Calculated properties

At the PBEsol level, TiNbWRu (space group Pmmm, orthorhombic) shows an electronic DOS in a window of about ±0.4 eV centered on the Fermi energy of 0.601 states/eV per atom. According to HSE06, neutral antisite titanium on the scandium sublattice in ScHf2Zr4Ti (space group P4/mmm, tetragonal) (periodic cell with 32 atoms) has an electronic DOS in a window of about ±0.4 eV centered on the Fermi energy of 1.123 states/eV per atom. According to r²SCAN, a neutral Sc-on-Pd antisite (10-fold site) in ScPd5Sb (space group P4/mmm) (28-atom cell) has an electronic DOS in a window of about ±0.4 eV centered on the Fermi energy of 0.286 states/eV per atom. At the HSE06 level, substitutional lithium on the zinc site in Ir3CuZn4 (space group I4/mmm, tetragonal) (6.25% Li-doped) shows an electronic DOS in a window of about ±0.4 eV centered on the Fermi energy of 0.296 states/eV per atom.